Computed values

At the PBE level, ErIrGe3 (I4mm) shows a volume of 19.3 Å³/atom.

According to r2SCAN+rVV10, Cs1 Ni1 O2 (Cmcm, No. 63) has a volume of 21.2 Å³/atom.

According to PBE, Ca1 Ni2 (P6₃/mmc, No. 194) has a volume of 15.6 Å³/atom.

At the r2SCAN level, Na2BaGeO4 (I-42m) shows a volume of 14.8 Å³/atom.